First-principles data

1. Pd6Gd3Si4 in Cmmm: DFT (r2SCAN) volume per atom 18 A^3/atom
2. Sn4Rh in Pmmn: DFT-PBE volume per atom 25 A^3/atom
3. ThBeO3 in R3m: DFT (r2SCAN) volume per atom 11 A^3/atom
4. PdSrCl4 in I4/mcm: r2SCAN+rVV10 volume per atom 25 A^3/atom
5. Al8V5O20(PO4)3 in P1: r2SCAN+U volume per atom 17 A^3/atom
6. lutetium trihydroxide in Pm: r2SCAN+D4 volume per atom 10 A^3/atom
7. PtLaGeH in I4_1md: DFT-PBE volume per atom 18 A^3/atom
8. SnGa3Au2 in Pn-3m: DFT (r2SCAN) volume per atom 21 A^3/atom